Relaxed structures from a DFT study of interstitial K in Zn4SeS3 (P-43m)

They can include metastable forms and reference structures, such as a clean host or a free molecule. Learned potentials proposed many of the starting structures, and made any amorphous part.

A periodic cell (KS18Se6Zn24, charge +1), relaxed in r2SCAN:
49
Lattice="-5.4591 -5.4591 5.4591 -5.4591 5.4591 5.4591 -5.4591 0 -10.9182" pbc="T T T"
Zn -6.886 1.354 -6.84
S -8.184 -2.663 -5.464
Se -5.446 -0.007 -5.466
S -8.188 2.683 -5.462
Zn -6.829 -1.387 -4.052
Zn -9.483 1.353 -4.078
Zn -9.708 -3.873 -3.906
S -10.808 2.843 -2.849
S -8.165 -0.009 -2.732
S -2.722 -0.022 -2.744
S -11.02 -2.618 -2.616
S -5.347 2.61 -2.623
Zn -12.122 1.573 -1.575
Zn -6.82 -4.026 -1.376
Zn -9.442 -1.39 -1.372
Zn -4.054 -1.404 -1.419
Zn -6.868 1.35 -1.356
Zn -9.473 4.085 -1.373
S -8.165 -2.735 0.016
K -13.643 -0.001 -0.003
Se -10.8 0.025 0.015
Se -5.458 -0.048 -0.004
Se -0.108 0.027 -0.016
S -8.181 2.722 -0.013
Zn -9.473 -4.101 1.369
Zn -6.855 -1.405 1.419
Zn -1.47 -1.389 1.37
Zn -4.046 1.346 1.353
Zn -9.467 1.436 1.444
Zn -6.883 4.074 1.357
Zn -12.09 -1.528 1.588
S -5.563 2.607 2.619
S -5.461 -2.726 2.732
S -8.196 -0.025 2.736
S -2.743 -0.006 2.731
S -10.907 2.737 2.725
S -13.616 0.029 2.786
Zn -4.283 3.899 3.905
Zn -6.903 -4.027 4.009
Zn -9.484 -1.39 4.105
Zn -4.08 -1.385 4.05
Zn -6.902 1.353 4.08
S -8.201 2.721 5.439
S -8.185 -2.742 5.472
Se -10.915 -0.002 5.457
Se -5.463 -0.002 5.462
Zn -6.898 -1.37 6.832
Zn -9.547 1.43 6.833
S -8.213 0.03 8.131

A periodic cell (KS18Se6Zn24, charge -1), relaxed in r2SCAN with forces of up to 0.15 eV/Å left:
49
Lattice="-5.4591 -5.4591 5.4591 -5.4591 5.4591 5.4591 -5.4591 0 -10.9182" pbc="T T T"
Zn -6.85 1.399 -6.936
S -8.01 -2.441 -5.704
Se -5.364 0.057 -5.562
S -8.175 2.722 -5.524
Zn -6.678 -1.322 -4.076
Zn -9.457 1.407 -4.107
Zn -8.817 -2.813 -3.335
S -2.678 -0.071 -2.779
S -10.865 2.737 -2.82
S -11.072 -2.561 -2.72
S -8.167 0.026 -2.747
S -5.244 2.518 -2.67
Zn -7.253 -3.849 -1.835
Zn -12.226 1.477 -1.524
Zn -3.973 -1.424 -1.399
Zn -6.836 1.385 -1.377
Zn -9.538 -1.357 -1.288
Zn -9.502 3.899 -1.331
Se -0.27 -0.112 -0.136
Se -5.433 -0.064 -0.02
S -8.16 -2.673 0.074
Se -10.954 0.017 0.061
S -8.192 2.567 0.09
K -13.985 0.312 0.612
Zn -9.368 -4.143 1.347
Zn -4.048 1.382 1.313
Zn -6.826 4.042 1.291
Zn -6.829 -1.397 1.445
Zn -12.085 -1.742 1.46
Zn -9.496 1.331 1.504
S -5.506 2.63 2.632
S -2.733 0.04 2.657
S -10.804 2.767 2.721
S -5.459 -2.723 2.756
S -8.182 -0.059 2.789
S -13.207 -0.627 3.11
Zn -6.935 -4.026 4.003
Zn -4.093 -1.304 3.976
Zn -4.263 3.985 3.969
Zn -9.594 -1.354 4.136
Zn -6.884 1.39 4.064
S -8.21 -2.692 5.449
Se -10.996 0.098 5.417
Se -5.463 0.024 5.459
S -8.233 2.639 5.49
Zn -6.954 -1.308 6.845
Zn -6.936 4.007 6.837
Zn -9.603 1.331 6.874
S -8.259 0.023 8.256

A periodic cell (KS18Se6Zn24, charge -3), relaxed in r2SCAN with forces of up to 0.16 eV/Å left:
49
Lattice="-5.4591 -5.4591 5.4591 -5.4591 5.4591 5.4591 -5.4591 0 -10.9182" pbc="T T T"
Zn -6.911 1.403 -7
Zn -9.566 -1.352 -6.715
S -8.12 2.864 -5.65
Se -5.387 0.181 -5.519
S -8.258 -2.315 -5.139
Zn -9.474 1.671 -4.241
Zn -6.793 -1.07 -4.002
Zn -12.313 4.055 -4.039
Zn -4.041 1.375 -3.89
S -11.511 -3.27 -3.445
Zn -11.909 -1.035 -3.417
Zn -9.289 -3.083 -3.196
S -5.521 -2.624 -2.722
S -2.774 -0.118 -2.658
S -8.135 0.363 -2.715
S -10.896 2.747 -2.679
S -5.477 2.697 -2.644
Zn -10.608 0.318 -2.101
Zn -7.18 -3.847 -1.545
Zn -9.522 4.148 -1.481
Zn -9.079 -1.755 -1.259
Zn -4.132 -1.423 -1.311
Zn -6.864 1.514 -1.227
K -13.318 0.616 -0.711
S -8.295 2.802 0.045
Se -5.569 -0.065 0.077
Se -10.516 -0.229 0.288
S -7.945 -2.83 0.494
Zn -4.028 1.355 1.321
Zn -6.89 4.119 1.347
Zn -12.264 -1.484 1.45
Zn -9.481 1.474 1.57
Zn -6.772 -1.351 1.762
S -13.67 -0.024 2.575
S -5.68 2.538 2.564
S -2.847 -0.114 2.732
S -5.409 -2.805 2.938
S -8.228 0.025 2.918
Zn -4.355 3.897 3.805
Zn -6.91 -4.185 4.177
Zn -9.622 -1.387 4.169
Zn -6.956 1.452 4.168
S -8.33 -2.826 5.308
Se -11.147 0.1 5.296
Se -5.469 0.159 5.447
Se -5.444 5.268 5.377
S -8.294 2.734 5.547
Zn -9.71 1.374 6.819
S -8.674 -0.442 7.644

A periodic cell (KS18Se6Zn24, charge -2, atomic moments summing to 0.6 μB), relaxed in r2SCAN:
49
Lattice="-5.4591 -5.4591 5.4591 -5.4591 5.4591 5.4591 -5.4591 0 -10.9182" pbc="T T T"
Zn -6.956 1.411 -6.868
Zn -9.538 -1.31 -6.78
Se -5.307 0.198 -5.552
S -8.264 2.716 -5.475
S -8.214 -2.163 -5.183
Zn -6.645 -1.043 -4.005
Zn -9.565 1.448 -3.975
Zn -12.316 4.028 -4.005
Zn -9.152 -2.907 -3.211
S -11.384 -2.945 -3.067
S -5.443 -2.684 -2.793
S -2.73 -0.099 -2.658
S -8.041 0.241 -2.637
S -11.014 2.702 -2.614
S -5.384 2.652 -2.637
Zn -11.37 0.191 -2.352
Zn -7.298 -3.712 -1.692
Zn -9.53 4.045 -1.463
Zn -4.097 -1.459 -1.358
Zn -8.89 -1.6 -1.245
Zn -6.816 1.516 -1.224
K -13.501 0.615 -0.156
Se -10.655 -0.356 0.011
Se -5.477 -0.049 0.068
S -8.258 2.76 0.057
S -7.88 -2.802 0.472
Zn -6.868 4.133 1.329
Zn -9.564 1.352 1.369
Zn -4.023 1.374 1.365
Zn -9.425 -4.079 1.521
Zn -12.231 -1.624 1.472
Zn -6.706 -1.34 1.72
S -5.568 2.65 2.598
S -13.579 -0.188 2.684
S -2.796 -0.035 2.727
S -8.231 0.042 2.793
S -5.363 -2.792 2.92
Zn -4.297 3.936 3.975
Zn -6.856 -4.163 4.119
Zn -9.631 -1.301 4.093
Zn -6.973 1.499 4.06
S -8.322 -2.776 5.294
Se -11.077 0.121 5.339
Se -5.554 0.121 5.395
S -8.262 2.726 5.533
Se -5.499 5.361 5.479
Zn -7.009 -1.417 6.616
Zn -9.641 1.347 6.832
S -8.381 -0.186 8.019

A periodic cell (KS18Se6Zn24, atomic moments summing to 0.6 μB), relaxed in r2SCAN with forces of up to 0.10 eV/Å left:
49
Lattice="-5.4591 -5.4591 5.4591 -5.4591 5.4591 5.4591 -5.4591 0 -10.9182" pbc="T T T"
Zn -6.873 1.388 -6.89
S -8.018 -2.518 -5.598
Se -5.443 0.041 -5.482
S -8.177 2.749 -5.505
Se -10.914 0.015 -5.45
Zn -9.464 1.424 -4.109
Zn -6.781 -1.331 -3.999
Zn -8.762 -3.184 -3.242
S -2.758 -0.027 -2.797
S -10.829 2.818 -2.834
S -10.982 -2.68 -2.702
S -13.658 -0.014 -2.709
S -8.183 0.058 -2.728
S -5.349 2.632 -2.659
Zn -12.154 1.526 -1.553
Zn -9.51 -1.362 -1.374
Zn -4.001 -1.417 -1.404
Zn -6.858 1.396 -1.368
Zn -9.503 4.053 -1.352
Zn -6.788 -3.988 -1.327
S -8.166 -2.684 0.044
Se -5.45 -0.052 -0.036
Se -10.916 0.014 0.018
S -8.213 2.679 0.014
K -13.981 0.22 0.228
Zn -4.024 1.347 1.302
Zn -9.474 -4.073 1.352
Zn -6.824 -1.387 1.437
Zn -1.499 -1.445 1.369
Zn -9.501 1.376 1.436
Zn -6.898 4.035 1.367
Zn -12.156 -1.552 1.526
S -5.547 2.565 2.582
S -5.454 -2.728 2.747
S -8.195 -0.033 2.744
S -2.74 0.011 2.692
S -10.856 2.736 2.738
S -13.471 -0.112 2.93
Zn -4.302 3.9 3.89
Zn -6.934 -4.044 3.978
Zn -4.076 -1.346 4.029
Zn -9.507 -1.386 4.101
Zn -6.893 1.363 4.073
Se -5.76 5.287 5.257
S -8.174 -2.72 5.447
Se -10.912 -0.02 5.504
S -8.247 2.641 5.466
Zn -6.869 -1.381 6.851
Zn -9.54 1.363 6.905

A periodic cell (KS18Se6Zn24, charge +1), relaxed in r2SCAN:
49
Lattice="-5.4591 -5.4591 5.4591 -5.4591 5.4591 5.4591 -5.4591 0 -10.9182" pbc="T T T"
Zn -6.975 -1.247 -9.39
S -8.242 0.1 -8.102
Zn -9.525 -1.411 -6.85
Zn -6.774 1.378 -6.772
K -10.604 2.832 -5.592
S -8.171 -2.702 -5.464
Se -10.907 -0.057 -5.417
Se -5.388 -0.07 -5.449
S -7.935 2.548 -5.217
Zn -6.79 -1.443 -4.06
Zn -9.46 -4.012 -4.049
Zn -12.296 -1.46 -4.032
Zn -9.253 1.183 -3.846
S -10.911 -2.761 -2.704
S -2.73 0.021 -2.746
S -10.901 2.718 -2.734
S -5.411 2.709 -2.665
S -8.06 -0.188 -2.559
Zn -6.875 -4.043 -1.425
Zn -4.057 -1.381 -1.448
Zn -12.3 1.441 -1.364
Zn -6.79 1.377 -1.362
Zn -9.492 4.049 -1.446
Zn -9.545 -1.475 -1.324
S -8.205 2.693 -0.068
S -8.186 -2.777 0.024
Se -10.942 -0.017 -0.009
Se -5.407 -0.023 0.026
Zn -6.848 -1.426 1.35
Zn -9.541 1.404 1.343
Zn -6.988 4.112 1.261
Zn -9.54 -4.062 1.411
Zn -4.055 1.443 1.374
Zn -12.247 -1.405 1.484
S -8.253 -0.072 2.638
S -5.579 2.776 2.556
S -5.449 -2.704 2.709
S -13.636 0.008 2.713
S -10.878 2.697 2.732
Zn -6.96 -3.933 4
Zn -7.028 1.215 4.001
Zn -9.549 -1.383 4.08
Se -5.54 -5.254 5.434
Se -10.926 0.044 5.447
S -8.151 2.792 5.409
S -8.212 -2.67 5.471
Zn -9.52 1.519 6.757
S -8.115 0.138 8.058
Zn -10.009 -0.735 8.83

A periodic cell (KS18Se6Zn24, charge +1), relaxed in r2SCAN with forces of up to 0.15 eV/Å left:
49
Lattice="-5.4591 -5.4591 5.4591 -5.4591 5.4591 5.4591 -5.4591 0 -10.9182" pbc="T T T"
Zn -6.939 1.368 -6.911
Zn -9.527 -1.364 -6.744
Se -5.47 0.029 -5.451
S -8.19 2.753 -5.52
S -8.229 -2.688 -5.376
Se -10.934 5.367 -5.424
Zn -9.549 -4.105 -4.096
Zn -9.522 1.548 -4.132
Zn -6.864 -1.387 -4.026
Zn -4.002 1.146 -3.827
S -11.186 -2.75 -2.997
S -8.301 0.033 -2.781
S -5.526 2.654 -2.824
S -10.97 2.735 -2.716
Zn -10.58 -0.507 -2.524
S -2.744 -0.279 -2.542
Zn -6.943 1.409 -1.4
Zn -12.493 1.513 -1.403
Zn -9.556 4.066 -1.385
Zn -4.164 -1.562 -1.284
K -9.403 -2.341 -0.827
Se -11.035 0.078 -0.102
Se -5.592 -0.081 -0.025
S -8.242 2.725 -0.008
S -7.534 -3.43 0.714
Zn -12.373 -1.372 1.368
Zn -1.488 -1.435 1.401
Zn -4.169 1.294 1.365
Zn -9.556 1.4 1.37
Zn -6.877 3.986 1.422
Zn -6.778 -1.459 1.56
S -8.246 -0.043 2.696
S -2.798 -0.035 2.737
S -5.5 2.624 2.745
S -13.665 0.017 2.767
S -10.994 2.654 2.752
S -5.358 -2.758 2.922
Zn -9.529 -1.55 3.934
Zn -6.836 -4.189 4.037
Zn -4.138 4.005 4.029
Zn -6.975 1.381 4.065
Zn -12.169 1.199 4.162
S -8.303 -2.922 5.333
Se -10.778 -0.258 5.481
Se -5.543 0.022 5.529
S -8.263 2.629 5.544
Zn -7.191 -1.442 6.623
Zn -9.629 1.339 6.91
S -8.24 -0.046 8.197

A periodic cell (KS18Se6Zn24, atomic moments summing to 0.6 μB), relaxed in r2SCAN with forces of up to 0.12 eV/Å left:
49
Lattice="-5.4591 -5.4591 5.4591 -5.4591 5.4591 5.4591 -5.4591 0 -10.9182" pbc="T T T"
S -8.007 -0.189 -8.224
Zn -9.472 -1.395 -6.866
Zn -6.884 1.341 -6.858
S -8.175 -2.746 -5.464
Se -5.485 -0.017 -5.444
Se -10.869 -0.186 -5.29
S -7.993 2.7 -5.286
Zn -9.577 -4.041 -4.132
Zn -6.875 -1.415 -4.054
Zn -9.436 1.335 -4.065
Zn -12.199 3.964 -4.145
Zn -12.332 -1.474 -3.932
S -10.876 2.647 -2.777
S -10.909 -2.788 -2.669
S -5.455 -2.701 -2.743
S -13.66 -0.002 -2.712
S -8.131 -0.013 -2.69
S -2.982 0.285 -2.652
Zn -9.571 4.034 -1.483
Zn -6.903 -3.985 -1.442
Zn -9.537 -1.354 -1.415
Zn -4.099 -1.36 -1.404
Zn -12.313 1.402 -1.404
Zn -6.85 1.427 -1.356
Zn -14.744 -1.48 -1.245
S -8.208 -2.623 0.01
Se -10.908 0.034 0.008
Se -5.445 0.024 0.045
S -8.229 2.734 -0.015
Zn -8.005 5.201 0.376
Zn -9.71 -3.828 1.368
Zn -6.842 -1.36 1.43
Zn -3.876 1.251 1.399
Zn -9.506 1.415 1.413
Zn -12.279 -1.285 1.484
K -6.356 3.909 2.242
S -5.43 -2.707 2.72
S -13.714 0.061 2.679
S -10.962 -2.602 2.831
S -8.14 0.035 2.757
S -4.762 2.071 3.32
Zn -6.876 -3.967 4.052
Zn -9.469 -1.342 4.103
Zn -6.737 1.222 4.193
Se -10.861 0.128 5.396
S -8.116 2.729 5.361
S -8.18 -2.707 5.511
Zn -9.466 1.464 6.826
Se -10.897 -0.032 10.804

A periodic cell (KS18Se6Zn24, atomic moments summing to 0.6 μB), relaxed in r2SCAN with forces of up to 0.11 eV/Å left:
49
Lattice="-5.4591 -5.4591 5.4591 -5.4591 5.4591 5.4591 -5.4591 0 -10.9182" pbc="T T T"
Se -5.464 -0.013 -10.891
Zn -6.987 1.493 -6.931
S -8.208 -2.849 -5.544
Se -5.633 0.145 -5.522
S -8.234 2.789 -5.468
Zn -6.839 -1.589 -4.215
Zn -9.517 1.375 -4.123
Zn -12.309 4.03 -4.054
Zn -9.51 -4.106 -4.043
S -8.278 -0.233 -2.954
S -10.945 -2.753 -2.769
S -10.88 2.699 -2.72
S -5.631 -2.814 -2.572
S -2.666 0.143 -2.554
Zn -5.799 0.229 -2.546
Zn -9.536 -1.465 -1.439
Zn -4.016 -1.449 -1.383
Zn -12.294 1.335 -1.45
Zn -9.669 4.178 -1.353
Zn -6.964 -4.165 -1.303
K -7.579 1.75 -1.029
S -8.213 -2.733 0.013
Se -10.861 0.01 -0.027
Se -5.425 -0.072 0.058
S -8.821 3.372 0.679
Zn -9.461 -4.081 1.379
Zn -12.284 -1.391 1.367
Zn -6.863 -1.434 1.421
Zn -4.059 1.394 1.394
Zn -9.658 1.413 1.562
Zn -6.866 4.161 1.569
S -10.858 -2.684 2.664
S -5.443 -2.739 2.737
S -13.673 -0.07 2.749
S -8.201 0 2.714
S -2.74 -0.024 2.708
S -5.469 2.71 2.734
Zn -4.043 -1.417 4.044
Zn -6.86 1.368 4.038
Zn -9.519 -1.402 4.055
Zn -6.803 -3.958 4.176
Se -5.46 -0.02 5.417
S -8.207 -2.689 5.502
Se -10.941 -0.053 5.496
S -8.161 2.679 5.462
Zn -6.847 -1.38 6.847
Zn -9.532 1.383 6.85
S -8.195 -0.02 8.167
Zn -9.56 -1.376 9.496

A periodic cell (KS18Se6Zn24, charge -1), relaxed in r2SCAN with forces of up to 0.13 eV/Å left:
49
Lattice="-5.4591 -5.4591 5.4591 -5.4591 5.4591 5.4591 -5.4591 0 -10.9182" pbc="T T T"
S -8.152 -0.086 -8.192
Zn -6.952 1.423 -6.874
Zn -9.47 -1.426 -6.813
Zn -9.606 4.095 -6.748
Se -5.721 -0.091 -5.542
S -8.243 -2.808 -5.394
Se -10.912 -0.059 -5.431
S -8.217 2.769 -5.429
K -3.05 0.31 -4.781
Zn -6.945 -1.442 -4.053
Zn -9.516 1.383 -4.11
Zn -9.611 -4.11 -4
Zn -12.311 -1.396 -3.976
S -8.202 0.045 -2.762
S -10.961 2.628 -2.776
S -10.943 -2.719 -2.661
S -13.657 -0.057 -2.634
S -2.238 -0.615 -2.284
Zn -6.772 -3.975 -1.48
Zn -9.579 -1.298 -1.452
Zn -6.855 1.409 -1.45
Zn -12.365 1.398 -1.366
Zn -9.727 3.997 -1.444
Zn -4.029 -1.539 -1.314
S -8.031 -2.427 -0.208
Se -5.363 0.068 -0.087
Se -10.945 0.032 0.036
S -8.178 2.726 -0.021
Zn -12.45 -1.285 1.424
Zn -6.667 -1.308 1.403
Zn -3.903 1.308 1.374
Zn -9.469 1.402 1.381
Zn -6.615 3.721 1.491
Zn -8.901 -2.756 2.077
S -5.369 -2.698 2.75
S -8.167 0.024 2.734
S -10.869 2.745 2.674
S -11.1 -2.524 2.777
S -13.729 0.046 2.847
S -5.246 2.505 2.816
Zn -7.361 -3.789 3.555
Zn -6.84 1.386 4.12
Zn -9.526 -1.355 4.209
Se -5.515 -5.368 5.471
S -8.16 -2.681 5.556
Se -10.949 0.025 5.551
S -8.188 2.585 5.584
Zn -6.807 4.049 6.799
Zn -9.494 1.341 6.993

A periodic cell (KS18Se6Zn24, charge -1), relaxed in r2SCAN with forces of up to 0.20 eV/Å left:
49
Lattice="-5.4591 -5.4591 5.4591 -5.4591 5.4591 5.4591 -5.4591 0 -10.9182" pbc="T T T"
Zn -6.853 1.407 -6.864
S -7.963 -2.419 -5.785
S -8.18 2.769 -5.494
Se -10.909 0.029 -5.437
Se -5.447 0.03 -5.448
Zn -9.448 1.43 -4.103
Zn -6.832 -1.432 -3.978
Zn -8.772 -2.967 -3.093
S -2.702 -0.016 -2.762
S -10.832 2.784 -2.833
S -13.697 0.031 -2.671
S -8.178 0.088 -2.698
S -11.055 -2.579 -2.649
S -5.279 2.587 -2.648
Zn -7.016 -3.907 -1.597
Zn -12.185 1.514 -1.558
Zn -3.964 -1.387 -1.365
Zn -6.84 1.428 -1.351
Zn -9.539 -1.277 -1.278
Zn -9.549 3.958 -1.272
Se -0.292 -0.102 -0.131
Se -5.433 -0.023 -0.005
S -8.178 -2.646 0.096
Se -10.95 0.053 0.088
S -8.184 2.638 0.104
K -13.971 0.401 0.501
Zn -4.041 1.423 1.319
Zn -9.43 -4.111 1.351
Zn -1.482 -1.407 1.418
Zn -6.844 4.075 1.353
Zn -12.146 -1.66 1.524
Zn -6.827 -1.361 1.452
Zn -9.466 1.362 1.505
S -2.741 0.095 2.675
S -5.507 2.654 2.654
S -5.463 -2.698 2.756
S -8.167 -0.026 2.809
S -10.762 2.773 2.761
S -13.356 -0.477 3.069
Zn -6.931 -4.001 4.017
Zn -4.082 -1.287 3.983
Zn -4.264 4.002 3.986
Zn -9.573 -1.334 4.129
Zn -6.871 1.411 4.103
S -8.199 -2.658 5.456
Se -10.981 0.096 5.451
S -8.219 2.675 5.516
Zn -6.913 -1.323 6.877
Zn -9.579 1.374 6.895

A periodic cell (KS18Se6Zn24, charge +1), relaxed in r2SCAN:
49
Lattice="-5.4591 -5.4591 5.4591 -5.4591 5.4591 5.4591 -5.4591 0 -10.9182" pbc="T T T"
S -7.978 -0.193 -8.201
Zn -9.455 -1.392 -6.852
Zn -6.847 1.349 -6.854
Se -5.364 -0.001 -5.454
S -8.152 -2.74 -5.448
Se -10.862 -0.209 -5.274
S -7.965 2.703 -5.284
Zn -9.573 -4.035 -4.12
Zn -6.839 -1.38 -4.082
Zn -9.422 1.332 -4.082
Zn -12.347 -1.481 -3.936
S -5.416 -2.658 -2.767
S -10.907 2.613 -2.817
S -10.903 -2.779 -2.672
S -8.111 -0.007 -2.696
S -2.949 0.265 -2.732
Zn -9.615 3.999 -1.589
Zn -6.867 -3.902 -1.514
Zn -9.522 -1.364 -1.428
Zn -4.095 -1.343 -1.379
Zn -12.334 1.386 -1.412
Zn -6.835 1.433 -1.37
Zn -14.744 -1.48 -1.24
S -8.247 2.808 -0.056
S -8.196 -2.669 0.004
Se -10.882 0.044 -0.01
Se -5.451 0.047 0.056
Zn -8.004 5.104 0.465
Zn -9.711 -3.765 1.409
Zn -6.856 -1.356 1.431
Zn -3.869 1.242 1.44
Zn -9.504 1.432 1.406
Zn -12.267 -1.261 1.466
K -6.372 3.784 2.267
S -5.441 -2.681 2.727
S -13.693 0.071 2.725
S -10.973 -2.576 2.846
S -8.169 0.042 2.767
S -4.731 2.033 3.385
Zn -6.86 -3.958 4.052
Zn -9.507 -1.327 4.132
Zn -6.734 1.193 4.221
Se -11.026 0.129 5.415
S -8.156 2.701 5.36
S -8.209 -2.716 5.503
Zn -9.53 1.466 6.844
Zn -6.765 3.954 6.756
S -8.232 -0.005 8.186
Se -10.906 -0.033 10.809

A periodic cell (KS18Se6Zn24, charge +1), relaxed in r2SCAN with forces of up to 0.19 eV/Å left:
49
Lattice="-5.4591 -5.4591 5.4591 -5.4591 5.4591 5.4591 -5.4591 0 -10.9182" pbc="T T T"
S -8.205 -0.08 -8.167
Zn -9.514 -1.411 -6.781
Zn -6.896 1.296 -6.801
Se -5.438 -0.221 -5.604
S -8.338 2.703 -5.63
S -8.198 -2.783 -5.452
Se -10.908 5.454 -5.444
Zn -4.122 1.254 -4.198
Zn -6.862 -1.44 -4.087
Zn -9.522 1.375 -4.12
Zn -9.476 -4.113 -4.027
Zn -12.274 4.051 -4.036
Zn -12.102 -1.41 -3.772
S -6.109 2.094 -3.399
S -8.41 -0.244 -2.812
S -10.899 2.659 -2.774
S -5.436 -2.712 -2.725
S -13.606 0.041 -2.712
S -2.749 0.046 -2.71
S -10.863 -2.883 -2.598
Zn -7.118 1.123 -1.537
Zn -9.45 3.946 -1.5
Zn -6.806 -4.039 -1.408
Zn -4.072 -1.372 -1.386
Zn -12.258 1.406 -1.355
Zn -9.548 -1.532 -1.279
Se -10.893 -0.026 0.046
Se -5.48 0.046 -0.021
S -8.12 2.676 -0.043
S -8.146 -2.786 0.074
Zn -12.443 -1.434 1.256
Zn -6.834 -1.383 1.426
Zn -9.517 1.43 1.412
Zn -6.894 4.126 1.385
Zn -4.02 1.349 1.478
S -5.448 2.789 2.634
S -13.569 -0.037 2.741
S -5.467 -2.667 2.798
S -8.164 0.027 2.775
Zn -6.794 1.54 3.979
Zn -6.811 -4.055 4.08
K -10.334 -2.403 4.201
Zn -8.436 -0.52 5.033
Se -5.55 -0.009 5.449
S -8.159 2.768 5.449
Se -10.813 0.158 5.593
S -7.951 -2.734 5.703
Zn -9.458 1.579 6.999
Zn -9.568 -1.344 9.448

A periodic cell (KS18Se6Zn24, atomic moments summing to 0.6 μB), relaxed in r2SCAN with forces of up to 0.12 eV/Å left:
49
Lattice="-5.4591 -5.4591 5.4591 -5.4591 5.4591 5.4591 -5.4591 0 -10.9182" pbc="T T T"
S -8.004 -0.164 -8.214
Zn -9.447 -1.395 -6.861
Zn -6.905 1.378 -6.83
S -8.153 -2.745 -5.457
Se -5.481 0.012 -5.441
Se -10.839 -0.197 -5.275
S -8.029 2.739 -5.286
Zn -9.553 -4.027 -4.108
Zn -6.845 -1.421 -4.061
Zn -9.425 1.346 -4.054
Zn -12.324 -1.473 -3.921
S -10.906 2.652 -2.809
S -10.9 -2.783 -2.651
S -5.421 -2.693 -2.724
S -13.64 0.019 -2.71
S -8.125 -0.039 -2.708
S -2.91 0.253 -2.659
Zn -9.633 4.084 -1.553
Zn -6.832 -3.981 -1.396
Zn -9.521 -1.359 -1.396
Zn -4.088 -1.314 -1.381
Zn -12.294 1.403 -1.399
Zn -6.86 1.419 -1.402
Zn -14.795 -1.418 -1.276
S -8.343 2.698 -0.161
S -8.179 -2.62 0.029
Se -10.913 0.015 0.015
Se -5.453 0.067 0.055
Zn -8.02 5.209 0.322
Zn -9.667 -3.84 1.403
Zn -6.827 -1.344 1.445
Zn -3.868 1.279 1.42
Zn -9.52 1.409 1.393
Zn -12.279 -1.301 1.494
K -6.657 3.497 2.067
S -5.413 -2.691 2.727
S -13.674 0.087 2.701
S -10.934 -2.599 2.839
S -8.121 0.075 2.765
S -4.759 2.122 3.337
Zn -6.849 -3.971 4.052
Zn -9.449 -1.32 4.116
Zn -6.707 1.218 4.255
S -8.131 2.733 5.362
S -8.161 -2.703 5.511
Se -10.874 0.06 5.479
Zn -9.469 1.46 6.839
Zn -6.759 3.982 6.758
Se -10.896 0 10.834

A periodic cell (KS18Se6Zn24, atomic moments summing to 0.6 μB), relaxed in r2SCAN with forces of up to 0.11 eV/Å left:
49
Lattice="-5.4591 -5.4591 5.4591 -5.4591 5.4591 5.4591 -5.4591 0 -10.9182" pbc="T T T"
Se -5.466 -0.009 -10.835
Zn -6.859 -1.397 -9.445
S -8.158 0.009 -8.125
Zn -9.48 -1.369 -6.766
Zn -6.75 1.176 -6.669
Se -10.893 0.064 -5.452
S -8.134 2.691 -5.516
S -8.192 -2.753 -5.37
Se -5.417 -0.225 -5.25
Zn -9.491 1.422 -4.053
Zn -9.354 -4.243 -4.013
Zn -3.985 1.299 -4.024
Zn -6.889 -1.512 -3.893
K -11.964 -1.785 -3.273
S -5.442 2.604 -2.751
S -2.688 -0.066 -2.658
S -8.212 -0.034 -2.676
S -10.898 2.722 -2.701
S -10.228 -3.417 -2.082
Zn -6.916 -4.148 -1.361
Zn -4.093 -1.398 -1.372
Zn -6.858 1.353 -1.365
Zn -12.344 1.451 -1.384
Zn -9.476 4.021 -1.364
Zn -9.322 -1.494 -1.215
Se -10.915 -0.051 -0.072
S -8.181 2.664 0.034
Se -5.465 -0.018 0.053
S -8.021 -2.787 0.209
Zn -12.206 -1.53 1.343
Zn -9.586 1.38 1.375
Zn -4.069 1.383 1.439
Zn -6.884 4.003 1.435
Zn -6.836 -1.333 1.527
S -13.479 -0.232 2.729
S -8.259 0.027 2.725
S -10.929 2.631 2.831
S -5.463 2.724 2.759
S -5.513 -2.639 2.883
Zn -9.619 -1.444 3.994
Zn -6.874 -4.081 4.128
Zn -6.899 1.439 4.068
Zn -4.109 4.066 4.106
S -8.288 -2.774 5.424
Se -10.966 -0.039 5.514
S -8.221 2.794 5.516
Zn -8.038 -0.273 5.861
Zn -9.72 1.588 6.89
S -8.431 0.225 8.297

A periodic cell (KS18Se6Zn24, charge -1), relaxed in r2SCAN:
49
Lattice="-5.4591 -5.4591 5.4591 -5.4591 5.4591 5.4591 -5.4591 0 -10.9182" pbc="T T T"
Zn -6.832 1.46 -6.845
Zn -9.527 3.947 -6.806
K -10.397 -2.405 -5.849
Se -5.489 -0.004 -5.438
S -8.136 2.738 -5.402
Se -11.042 0.274 -5.309
S -7.844 -3.018 -4.92
Zn -12.175 4.124 -4.082
Zn -12.371 -1.273 -3.99
Zn -9.47 1.454 -3.992
Zn -6.756 -1.36 -3.879
Zn -9.379 -4.261 -3.784
S -10.886 -2.733 -2.759
S -2.835 -0.102 -2.793
S -8.163 0.035 -2.681
S -10.815 2.8 -2.675
S -13.723 -0.104 -2.642
Zn -12.54 1.625 -1.497
Zn -9.549 -1.373 -1.422
Zn -6.843 1.424 -1.378
Zn -6.797 -4.083 -1.329
Zn -4.074 -1.396 -1.308
Zn -9.494 4 -1.244
S -8.25 -2.745 -0.083
Se -10.946 0.042 -0.097
Se -16.308 0.032 -0.027
Se -5.457 0.043 0.034
S -8.162 2.674 0.086
Zn -6.981 -1.356 1.306
Zn -9.531 -4.051 1.362
Zn -12.231 -1.358 1.378
Zn -9.59 1.365 1.402
Zn -4.034 1.505 1.365
Zn -6.825 4.063 1.391
S -5.797 -2.909 2.437
S -2.653 0.199 2.643
S -10.891 -2.741 2.724
S -8.217 0.015 2.719
S -5.477 2.728 2.731
S -13.54 -0.169 2.923
S -10.836 2.705 2.861
Zn -3.124 -2.092 2.972
Zn -7.011 -4.196 3.931
Zn -9.499 -1.411 4.036
Zn -6.911 1.439 4.039
S -8.127 -2.708 5.398
Se -10.837 -0.04 5.48
S -8.161 2.796 5.463
Zn -9.458 1.419 6.927
